Compound, Space group, Theory, Remark, net magnetic moment μ [μ_B/atom]
TbBO3, R-3c, r2SCAN, 4f moments left out, 0.00